Computed values

crystal	space group	system	method	ΔE_f [eV]
hexagonal C6Ca	#194	V_C[0], Ca-rich limit, 42-atom supercell	PET-OMAD-S (machine-learned potential)	3.68
BaPt4In	F-43m	neutral Ba vacancy, 24-atom cell, from the pure elements	PBEsol	2.57